Simulation summary

With rev-vdW-DF2, we obtain for an ordered monolayer of the amine C4H11N (R-NH2 → RNH2*, R = butyl) on adsorbate-free hexagonal-phase La2O3(0001) (grafting density 4.99 molecules/nm², 2 per simulation cell) (remark: this kind of calculation missed its lab check; such tilts were far too large) a mean tilt angle θ of the tails relative to the surface normal of 46 degrees.
With rev-vdW-DF2, we obtain for an ordered monolayer of the silanetriol C18H40O3Si (O-H* + R-Si(OH)3 → O-Si(OH)2R* + H2O, R = octadecyl) on Si(111), with one OH on each top Si atom (grafting density 3.13 molecules/nm², 2 per simulation cell) (remark: this kind of calculation missed its lab check; such tilts were far too large; the silanes aren't cross-linked) a mean tilt angle θ of the tails relative to the surface normal of 57 degrees.